CaLaBi6 (P4/mmm), In substituting for Bi (next to 8 Bi and 4 Ca), 1 in 24 by DFT (PBEsol) → near-Fermi-level density of states (DOS, window half-width ≈ 0.4 eV) 0.561 states/eV per atom
Ba3CaMg (#63), neutral Ca-on-Ba antisite (4-fold site), 30-atom simulation cell by HSE06 hybrid DFT → near-Fermi-level density of states (DOS, window half-width ≈ 0.4 eV) 1.155 states/eV per atom
La2Rh3Zn (#166), Al-for-Zn substitution, sublattice concentration 1/4 by r2SCAN meta-GGA → near-Fermi-level density of states (DOS, window half-width ≈ 0.4 eV) 0.430 states/eV per atom
SrPt2CuGa (#119), Cd-for-Cu substitution, sublattice concentration 1/5 by r²SCAN+D3(BJ)+SOC → near-Fermi-level density of states (DOS, window half-width ≈ 0.4 eV) 0.418 states/eV per atom
ScPd2In7 (#139), neutral interstitial C atom, 30-atom simulation cell by DFT (PBEsol) → near-Fermi-level density of states (DOS, window half-width ≈ 0.4 eV) 0.355 states/eV per atom
TaNiGe (P-62m), neutral Ni-on-Ge antisite (next to 6 Ni and 3 Ta), 27-atom cell by vdW-DF3-opt2 → near-Fermi-level density of states (DOS, window half-width ≈ 0.4 eV) 0.635 states/eV per atom
Sc3Zr3MnSb2 (#189), Re-for-Mn substitution, doped with 25% rhenium by DFT (PBEsol) → near-Fermi-level density of states (DOS, window half-width ≈ 0.4 eV) 1.096 states/eV per atom, spin polarization P close to the Fermi level 0.63 %, total spin moment per cell 1.577 μB, highest spin moment of any atom 0.548 μB
V2AlC MAX phase (P63/mmc), Pb substituting for V, 25% Pb by HSE06 hybrid DFT (remark: doubtful: the cells may differ in a second way, such as a distortion that only some of them made, so their differences needn't come from the stated change) → near-Fermi-level density of states (DOS, window half-width ≈ 0.4 eV) 0.411 states/eV per atom
NiAgCu2Al6 (#156), Au-for-Ni substitution, sublattice concentration 1/4 by DFT-LDA → near-Fermi-level density of states (DOS, window half-width ≈ 0.4 eV) 0.286 states/eV per atom
SrCaPd4In2 (#187) by HISS → near-Fermi-level density of states (DOS, window half-width ≈ 0.4 eV) 0.386 states/eV per atom
Fe5Co3 (R-3m), Zn substituting for Fe (next to 5 Co and 3 Fe), 1 in 20 by DFT (PBEsol) → near-Fermi-level density of states (DOS, window half-width ≈ 0.4 eV) 0.658 states/eV per atom, spin polarization P close to the Fermi level -22.43 %, total spin moment per cell 68.68 μB, highest spin moment of any atom 2.735 μB
Sr2Ir3PtGa4 (#115), Si-for-Ga substitution (site 1 of 3), sublattice concentration 1/16 by HSE06 hybrid DFT → near-Fermi-level density of states (DOS, window half-width ≈ 0.4 eV) 0.299 states/eV per atom
MgLa2Ni4Sb3 (#115), neutral Mg-on-Sb antisite (5-fold site), 30-atom simulation cell by DFT (PBEsol) → near-Fermi-level density of states (DOS, window half-width ≈ 0.4 eV) 0.609 states/eV per atom
Zr4GaGe7 (#5), Y-for-Zr substitution (next to 10 Ge), sublattice concentration 1/16 by r2SCAN meta-GGA → near-Fermi-level density of states (DOS, window half-width ≈ 0.4 eV) 0.239 states/eV per atom
Zr3CN2 (#187), B-for-C substitution, sublattice concentration 1/6 by DFT (PBEsol) → near-Fermi-level density of states (DOS, window half-width ≈ 0.4 eV) 0.272 states/eV per atom
Ge6Si5C3 (#8), N-for-C substitution (next to 4 Ge), sublattice concentration 1/6 by DFT (PBEsol) → near-Fermi-level density of states (DOS, window half-width ≈ 0.4 eV) 0.123 states/eV per atom
Cu2C3S3 (P-1), V substituting for Cu (site 1 of 3), 1 in 8 by DFT-LDA → near-Fermi-level density of states (DOS, window half-width ≈ 0.4 eV) 0.228 states/eV per atom, spin polarization P close to the Fermi level 22.03 %, total spin moment per cell 1.741 μB, highest spin moment of any atom 1.908 μB
CeRhPb (#189), neutral Rh vacancy (next to 6 Ce and 3 Pb), 27-atom simulation cell by DFT (PBEsol) → near-Fermi-level density of states (DOS, window half-width ≈ 0.4 eV) 3.612 states/eV per atom, spin polarization P close to the Fermi level 23.58 %, total spin moment per cell 2.15 μB, highest spin moment of any atom 0.311 μB
ordered Si0.5Ge0.25Sn0.25 (#166), Sb-for-Si substitution (next to 3 Ge and 1 Sn), sublattice concentration 1/16 by DFT (PBEsol) → near-Fermi-level density of states (DOS, window half-width ≈ 0.4 eV) 0.172 states/eV per atom
Ir3Si (I4/mcm), Cd substituting for Ir (12-fold site), 4.17% Cd by DFT (PBEsol) → near-Fermi-level density of states (DOS, window half-width ≈ 0.4 eV) 0.514 states/eV per atom
LaScZn4 (#216), neutral Sc-on-La antisite, 24-atom simulation cell by MS0 → near-Fermi-level density of states (DOS, window half-width ≈ 0.4 eV) 0.668 states/eV per atom
CuPt-type PdAg, In-for-Pd substitution, sublattice concentration 1/16 by DFT (PBEsol) (remark: doubtful) → near-Fermi-level density of states (DOS, window half-width ≈ 0.4 eV) 0.470 states/eV per atom
Zr3S3Se2Te (#156), Sb-for-Zr substitution (next to 6 S), sublattice concentration 1/12 by TM → near-Fermi-level density of states (DOS, window half-width ≈ 0.4 eV) 0.152 states/eV per atom
Ti3In (#221), Ge-for-In substitution, sublattice concentration 1/8 by TM → near-Fermi-level density of states (DOS, window half-width ≈ 0.4 eV) 1.303 states/eV per atom
Mg8Pd2Ag4SnSi (C2/m) by r2SCAN meta-GGA → near-Fermi-level density of states (DOS, window half-width ≈ 0.4 eV) 0.271 states/eV per atom
beta-Mn-type Mo3Al2C by SCAN+rVV10 → near-Fermi-level density of states (DOS, window half-width ≈ 0.4 eV) 0.625 states/eV per atom
Ag2TeSe4 (#55), Sb-for-Se substitution (2-fold site), sublattice concentration 1/16 by r²SCAN+SOC (remark: doubtful: the cells may differ in a second way, such as a distortion that only some of them made, so their differences needn't come from the stated change) → near-Fermi-level density of states (DOS, window half-width ≈ 0.4 eV) 0.394 states/eV per atom
Ti3MoC4 (R-3m), neutral C vacancy (next to 6 Ti), 32-atom cell by r²SCAN+SOC → near-Fermi-level density of states (DOS, window half-width ≈ 0.4 eV) 0.308 states/eV per atom
LuCrO4 (#141), neutral Lu vacancy, 36-atom simulation cell by OFR2 → near-Fermi-level density of states (DOS, window half-width ≈ 0.4 eV) 0.353 states/eV per atom, spin polarization P close to the Fermi level 59.09 %, total spin moment per cell 2.994 μB, highest spin moment of any atom 1.166 μB
hexagonal Ni3In by r²SCAN+rVV10 → near-Fermi-level density of states (DOS, window half-width ≈ 0.4 eV) 0.834 states/eV per atom, spin polarization P close to the Fermi level -41.91 %, highest spin moment of any atom 0.293 μB
HfRhPtZn (#119), Au-for-Pt substitution, sublattice concentration 1/8 by DFT (PBEsol) → near-Fermi-level density of states (DOS, window half-width ≈ 0.4 eV) 0.317 states/eV per atom
Pd2Si (P31m), Ni substituting for Si (site 2 of 2), 1 in 9 by AM05 → near-Fermi-level density of states (DOS, window half-width ≈ 0.4 eV) 0.393 states/eV per atom